crystal  symmetry  system  method  remark  surface energy per unit area [J/m²]
Au3Cu(110)  Pmmm, #47  8.1 Å thick layer  MS-PBEl  doubtful: it includes the strain energy of another functional's geometry  1.16
PdRhSc2(110)  P4/mmm, #123  4.5 Å thick layer  MACE-MPA-0 (machine-learned potential)  -  1.20
CaAu2GaGe  P4/nmm  (100) surface, 6.4 Å film  HSE06  doubtful: it includes the strain energy of another functional's geometry  0.86
Ag2GeSbS4  Pmn21  (010) surface, 12.0 Å film  PBEsol  -  0.22
AgLaPb(11-20)  P6_3mc, #186  4.9 Å thick layer  PBEsol  -  1.01
Al2AuCu3(001)  I4_1/amd, #141  17.2 Å thick layer  HSE12s  doubtful: it includes the strain energy of another functional's geometry  1.58
La2Sn2Sr(100)  P4/mbm, #127  4.5 Å thick layer  r2SCAN  -  0.91
CdZn2SeTe2  I-4m2  (100) surface, 10.7 Å film  r2SCAN+D4  -  0.38
As2SeSiY4(100)  I-4m2, #119  11.5 Å thick layer  LDA  doubtful: it includes the strain energy of another functional's geometry  0.92
ordered Si1.5Ge0.5C(010)  Cm, #8  9.3 Å thick layer  HSE06  doubtful: it includes the strain energy of another functional's geometry  1.40
HfTaN2  P-3m1  (10-10) surface, 5.2 Å film  HSE06  doubtful: it includes the strain energy of another functional's geometry  1.64
MgSb2Sn2(100)  Cmc2_1, #36  9.5 Å thick layer  PBEsol  -  0.45
AgAuCs2Te2(11-20)  P-6m2, #187  7.1 Å thick layer  r2SCAN  -  0.20
Ir5Co  P-62m  (10-10) surface, 16.1 Å film  MACE-MPA-0 (machine-learned potential)  not the ground state  2.83
AsCoTi(010)  Pnma, #62  3.7 Å thick layer  LDA  doubtful: it includes the strain energy of another functional's geometry  2.23
AsMnNb(10-10)  P-62m, #189  5.6 Å thick layer  PET-OMat-S (machine-learned potential)  not the ground state  1.74
Ag2CdS3SiTe(010)  Cm, #8  15.7 Å thick layer  rev-vdW-DF2  doubtful: it includes the strain energy of another functional's geometry  0.42
NiSc3Zn2(110)  P4/mmm, #123  4.6 Å thick layer  r2SCAN  -  1.39
VMoRu  P4/nmm  (110) surface, 8.5 Å film  MACE-MPA-0 (machine-learned potential)  -  2.35
HfN2Sc(11-20)  R-3m, #166  7.9 Å thick layer  r2SCAN+SOC  doubtful: it includes the strain energy of another functional's geometry  3.08
YScInN3  P4/nmm  (100) surface, 9.9 Å film  MS0  doubtful: it includes the strain energy of another functional's geometry  2.03
IrRu2Sc3(10-10)  P-3m1, #164  3.9 Å thick layer  HSE06  doubtful: it includes the strain energy of another functional's geometry  2.14
CuHfPdPt(100)  I-4m2, #119  4.0 Å thick layer  PET-MAD-S 1.6 (machine-learned potential)  -  2.06
Ag2SrZn2(100)  P4/nmm, #129  4.5 Å thick layer  HISS  doubtful: it includes the strain energy of another functional's geometry  0.70
SrYSe2F  P4/nmm  (101) surface, 7.8 Å film  r2SCAN  -  0.64
Cd3SSeTe(10-10)  P6_3mc, #186  11.3 Å thick layer  HSE06  -  0.21
Ge2Si2TaW(110)  P4/mmm, #123  9.3 Å thick layer  SevenNet-l3i5 (machine-learned potential)  -  1.25
Al3Ni2V(110)  P4/mmm, #123  5.9 Å thick layer  r2SCAN  doubtful  1.79
zirconium germanate (ZrGeO4)  I4_1/amd, #141  (110) facet, 4.7 Å thick layer  AM05  doubtful: it includes the strain energy of another functional's geometry  1.06
Pd2Sn3(0001)  P6_3/mmc, #194  19.5 Å thick layer  r2SCAN+SOC  -  0.87
C4Nb4Ti(001)  I4/m, #87  8.9 Å thick layer  PBEsol  -  2.00
Ge2Pd6Sb(10-10)  P-62m, #189  12.3 Å thick layer  PET-OMat-S (machine-learned potential)  -  1.16